crystal & space group & system & theory & remark & result \\
\hline
cubic Y2O3 & Ia-3 & Al on Y's site next to Ge on Y's site, charge 0, spin 1/2, on the Y site with 6 O at a mean 2.28 Å and the Y site with 6 O at a mean 2.28 Å, about C1 symmetry, nucleus: Ge with 3 O at 1.82 to 1.89 Å, part of the defect and with the most spin & r²SCAN on HSE06 geometries & this charge is never the stable one; the isotropic part lacks core polarization & isotropic ⁷³Ge hyperfine coupling a -784 MHz; axial ⁷³Ge hyperfine coupling b (A∥ = a + 2b) -16.3 MHz \\
atomic O adsorbed on Ru/Si-terminated CsCl-type RuSi(110) precovered with 6.2 CO per nm² & - & surface cell area 0.97 nm² & rev-vdW-DF2 & - & net Bader charge on the adsorbate -1.50 e; work function change on adsorption 0.06 eV; highest harmonic wavenumber of the adsorbate 505 cm-1 \\
beta-Ga$_{2}$O$_{3}$ & - & Va$_{\mathrm{Ga}}$–In$_{\mathrm{Ga}}$ center, charge -1, spin 1, on the Ga site with 4 O at a mean 1.84 Å and the Ga site with 6 O at a mean 2.00 Å, about Cs symmetry, nucleus: O with 4 Ga at 1.87 to 2.10 Å, 9.73 Å from the atom with the most spin, mean of 2 alike & r²SCAN on HSE06 geometries & in a test radical the isotropic part was over 25% off the all-electron value & isotropic ¹⁷O hyperfine coupling a -2.78 MHz; axial ¹⁷O hyperfine coupling b (A∥ = a + 2b) -3.02 MHz \\
the reaction Ni(CH2CHCH2)Cp(g) + 3 SiH4(g) → NiSi2(s) + CpH(g) + SiH3CH2CHCH2(g) + 4 H2(g) & - & - & optB88-vdW//rev-vdW-DF2 & this method missed its lab check, putting depositions too far uphill & electronic reaction energy -1.94 eV; reaction free energy with each gas at 1 bar (200 °C) -3.04 eV; reaction free energy with each gas at 1 bar (300 °C) -3.27 eV; reaction free energy with each gas at 1 bar (400 °C) -3.50 eV \\
Si dangling bond (backed by two Si and one O) with B in place of the Si near the interface of HfO2/SiO2 on Si(001) & - & 0.5 Å deep in Si, interface 4, bottom Si(001)/SiO$_{2}$ interface & HISS & one site in one model; shallow levels aren't counted & stable charge across the gap of Si 0.00 e \\
isolated slab with 6 metal-atom layers built from bulk ferroelectric Pca21 Hf$_{0.5}$Zr$_{0.5}$O$_{2}$ in the (001) orientation & - & polar axis along c, alternating Hf/Zr layers, uptake of 1 HF per 26 Å² on each face, face polarity labels taken from the as-cut slab & r²SCAN+rVV10 & not checked against measurements; the film left that phase as it relaxed, and what it became depends on the search & excess energy per surface area (mean of both faces, relative to the crystal and free HF at 0 K) 0.264 J/m²; energy relative to the bulk monoclinic (P21/c) phase and free HF at 0 K 112.1 meV per cation \\
monoclinic ZrO$_{2}$ & - & vacancy on O's site, 1E20/cm3 uncharged defects at 4-coordinated O sites, mean over crystal directions & r²SCAN + T-matrix and Boltzmann transport & this method missed its lab check; the host's anharmonic force constants fit less well than usual; a lower structure may have been missed; this charge state may not be the stable one & lattice thermal conductivity at 300 K (free paths limited by boundaries to 20 nm) 5.02 W/(m K); lattice thermal conductivity at 300 K (free paths limited by boundaries to 100 nm) 7.34 W/(m K); lattice thermal conductivity at 300 K (free paths limited by boundaries to 1000 nm) 9.53 W/(m K) \\
non-crystalline Ta$_{2}$O$_{5}$ carrying 4.7 OH per nm² of surface & - & surface O atom (bonded to 2 Ta, and to Ti of the adsorbate; 1.7 Å below the adsorbate-free surface's top heavy atom; one of 2 alike) beside the adsorbed product of the step O-H* + TiCl4 → O-TiCl3* + HCl, at a coverage of 0.79/nm² & r²SCAN+rVV10 & one small patch, and a learned potential made the glass; the surface is metastable, as it has a lower form; the product may have lower forms & shortest bond length O-Ta 2.03 Å; longest bond length O-Ta 2.22 Å; bond length O-Ti (to the adsorbate) 1.96 Å \\